Simulation summary

At the HSEsol level, polar orthorhombic ZrO2(110) (7.3 Å thick) shows an electron affinity of 1.6 eV. As measured, ZrO2 (phase not stated) has an electron affinity of 2.07 eV.
According to HISS, a (101)-oriented surface of barium aluminum telluride BaAl2Te4 (P4/nbm, tetragonal) (7.8 Å thick) has a computed smallest direct gap of 2.919 eV.
At the WC level, IrO2 (Pa-3) shows a density of states within about 0.4 eV of the Fermi level of 0.615 states/eV per atom.
At the rVV10 level, an ultrathin sheet of titanium tin platinum selenide TiSnPt2Se8 (Cm, monoclinic) (2-layer slab) shows an ionization energy of 5.4 eV.